Within DFT-PBEsol, the strontium cerium gold germanide Sr2CeAu6Ge6 in Fmmm, #69 is found to have a mean density of states in a window of roughly ±0.4 eV centred on E_F of 1.133 states/eV per atom and a mixing energy relative to CeAu2Ge2 and SrAu2Ge2 in the I4/mmm structure of 5.111 meV atom⁻¹.
The point defect Si_Co[0] (next to 8 Co) in cobalt silicide Co3Si in Fm-3m, #225 (supercell size: 32 atoms) was studied in DFT-r2SCAN, where its mean density of states in a window of roughly ±0.4 eV centred on E_F equals 0.584 states/eV per atom, its spin polarization near the Fermi level equals -40.76 %, its total magnetization of the cell equals 29.71 μ_B and its largest atomic spin magnetic moment equals 1.746 μ_B.
Within r2SCAN+rVV10, the point defect Fe_Ir in L10 VIr (1 in every 16 substituted) is found to have a mean density of states in a window of roughly ±0.4 eV centred on E_F of 1.023 states/eV per atom.
2H-TaSe2 in P63/mmc was studied in rev-vdW-DF2, where its mean density of states in a window of roughly ±0.4 eV centred on E_F equals 0.664 states/eV per atom.
Within DFT-r2SCAN, Pd substituting for Pt in TiPtCu4 in F-43m (12.5% Pd) is found to have a mean density of states in a window of roughly ±0.4 eV centred on E_F of 0.480 states/eV per atom.
Within DFT-r2SCAN, the point defect Au_Al[0] in intermetallic Mg2ScAu4Al in R-3m, #166 (supercell size: 32 atoms) is found to have a mean density of states in a window of roughly ±0.4 eV centred on E_F of 0.383 states/eV per atom.
Within r2SCAN+SOC, the point defect Ti_W[0] in intermetallic TiTaWMo in F-43m, #216 (supercell size: 32 atoms) is found to have a mean density of states in a window of roughly ±0.4 eV centred on E_F of 1.163 states/eV per atom.
Within HSEsol, Mg2In2La2PtLi in P1, #1 is found to have a mean density of states in a window of roughly ±0.4 eV centred on E_F of 0.477 states/eV per atom.
The point defect Bi_Pd in L12 FePd3 (1 in every 24 substituted) was studied in DFT-r2SCAN, where its mean density of states in a window of roughly ±0.4 eV centred on E_F equals 0.730 states/eV per atom, its spin polarization near the Fermi level equals -54.61 % and its largest atomic spin magnetic moment equals 3.641 μ_B.
Within DFT-PBEsol, a neutral Pt-on-Rh antisite in V2RhPt in Cmmm (32-atom cell) is found to have a mean density of states in a window of roughly ±0.4 eV centred on E_F of 0.866 states/eV per atom.
Within OFR2, Sc6O3N2 in C2/m is found to have a mean density of states in a window of roughly ±0.4 eV centred on E_F of 0.364 states/eV per atom and a mixing energy relative to Sc6N5 and Sc6O5 in the C2/m structure of -63.39 meV atom⁻¹.
Within r2SCAN+rVV10, the point defect Mg_Ag (site 3 of 3) in intermetallic ZrAg5 in P4/mmm, #123 (1 in every 20 substituted) is found to have a mean density of states in a window of roughly ±0.4 eV centred on E_F of 0.482 states/eV per atom.
Within r2SCAN+SOC, the barium aluminum phosphide Ba5Al5P in P-6m2, #187 is found to have a mean density of states in a window of roughly ±0.4 eV centred on E_F of 0.367 states/eV per atom.
Within BEEF-vdW, the point defect Au_Ni (site 4 of 4) in intermetallic RhCoNi4Al6 in Pmm2, #25 (1 in every 8 substituted) is found to have a mean density of states in a window of roughly ±0.4 eV centred on E_F of 0.478 states/eV per atom, a spin polarization near the Fermi level of -5.58 %, a total magnetization of the cell of 1.528 μ_B and a largest atomic spin magnetic moment of 0.663 μ_B.
Within DFT-PBEsol, Y2CuO4 in Cmce is found to have a mean density of states in a window of roughly ±0.4 eV centred on E_F of 0.149 states/eV per atom.
Within DFT-r2SCAN, the point defect Vac_Cr[0] (next to 8 V) in intermetallic V3Cr5 in P4/mmm, #123 (supercell size: 32 atoms) is found to have a mean density of states in a window of roughly ±0.4 eV centred on E_F of 0.756 states/eV per atom.